formula	space group	theory	result	experimental value
MnP-type molybdenum monoarsenide	-	r²SCAN	shear modulus G 87 GPa; elastic modulus (E) 224 GPa	-
sulvanite-type copper niobium sulfide	-	GGA-PBE	K_0 39 GPa	-
Fe2MnSb	#63	r²SCAN	maximum local moment m_max 3.87 Bohr magnetons; magnetization 0.00 T; magnitude of the spin polarisation of the Fermi-level density of states 0.0 %; min(E_non-FM) − E_FM -18 meV per magnetic atom	-
LiScZrO4	#31	r²SCAN	E_f -3.41 eV atom⁻¹	-
Rh2P	Fm-3m	GGA-PBE	mass density 9.23 g/cc; ΔE vs. competing phases -190 meV atom⁻¹; cohesive energy per atom 5.75 eV atom⁻¹; density of states at the Fermi level 0.33 per eV per atom	density = 9.13 g/cm³ (cubic)
KCu2TaSe4	Ama2	HSE	E_f -0.88 eV atom⁻¹	-
Cs2PbCuCl6	#139	r²SCAN+rVV10	mass density 4.41 g/cc; ΔE vs. competing phases 13 meV atom⁻¹; cohesive energy per atom 3.31 eV atom⁻¹	-
Na5Mn4O10	#1	r²SCAN+U	E_f -1.89 eV atom⁻¹	-